Calculated properties

According to HSE06, Pb2Zn3S5 [R3m, #160] (under an applied pressure of 3 GPa) has a lattice parameter a of 3.850 Å, a lattice constant c of 55.42 Å, a density ρ of 5.398 g/cm3, a mean distance to the closest neighbouring atom of 2.409 Å, a minimum distance from Zn to its nearest neighbors of 2.302 Å and a distance from Zn to its farthest first-shell neighbor of 2.425 Å.
According to HSE06, RbBe4As2P [C2/m, #12] has a lattice parameter a of 3.751 Å, a lattice constant c of 33.82 Å, a density ρ of 3.654 g/cm3 and a mean distance to the closest neighbouring atom of 2.353 Å.
According to HSE06+D3, HfSn2S2Se4 [Cm, #8] (ε_[010] = +0.8%, uniaxial) has a lattice parameter a of 14.31 Å, a b-axis lattice constant of 3.764 Å, a lattice constant c of 8.937 Å, a density ρ of 5.721 g/cm3, a mean distance to the closest neighbouring atom of 2.622 Å and a minimum distance from Sn to its nearest neighbors of 2.583 Å.
According to HSE06+D3, tetradymite-type Bi2Te2Se (ε_[1-100] = +1.5%, uniaxial) has a lattice parameter a of 4.335 Å, a lattice constant c of 30.43 Å, a density ρ of 7.636 g/cm3, a mean distance to the closest neighbouring atom of 3.042 Å, a minimum distance from Se to its nearest neighbors of 3.090 Å and a distance from Se to its farthest first-shell neighbor of 3.100 Å. As measured, unstrained Bi2Te2Se (R-3m) has a = 4.28, c = 29.86 Å. As measured, unstrained Bi2Te2Se (kawazulite, R-3m) has a density of 7.5 g/cm³.
According to r2SCAN, Cu3AsSe4 [I-42m, #121] (+0.5% equibiaxial strain in (110)) has a lattice parameter a of 5.568 Å, a lattice constant c of 11.11 Å, a density ρ of 5.605 g/cm3, a mean distance to the closest neighbouring atom of 2.397 Å, a minimum distance from Se to its nearest neighbors of 2.384 Å and a distance from Se to its farthest first-shell neighbor of 2.462 Å. As measured, unstrained Cu3AsSe4 (I-42m) has a = 5.57, c = 10.957 Å (298 K) and a density of 5.61 g/cm³.
According to r2SCAN, TiAu4 [Pnma, #62] (-0.75% equibiaxial strain in (001)) has a lattice parameter a of 4.943 Å, a b-axis lattice constant of 4.780 Å, a lattice constant c of 14.27 Å, a density ρ of 16.46 g/cm3, a mean distance to the closest neighbouring atom of 2.789 Å and a minimum distance from Au to its nearest neighbors of 2.752 Å.
At the r2SCAN level, Hf4Pt4Zn3Cd [P-1] shows a lattice parameter a of 4.964 Å, a b-axis lattice constant of 6.914 Å, a lattice constant c of 6.916 Å, a density ρ of 14.35 g/cm3, a mean distance to the closest neighbouring atom of 2.679 Å and a minimum distance from Zn to its nearest neighbors of 2.595 Å.
At the r2SCAN level, BaSrFe2O6 [P4/mmm] shows a lattice parameter a of 3.887 Å, a lattice constant c of 7.764 Å, a density ρ of 6.124 g/cm3, a mean distance to the closest neighbouring atom of 2.091 Å, a minimum distance from Ba to its nearest neighbors of 2.749 Å and a distance from Ba to its farthest first-shell neighbor of 2.796 Å.